{"compound": "Re3TiS4Se4", "space_group": "P3m1", "method": "HSE06+D3(BJ)", "remark": "doubtful: it includes the strain energy of another functional's geometry", "enthalpy of formation [eV atom⁻¹]": -0.51}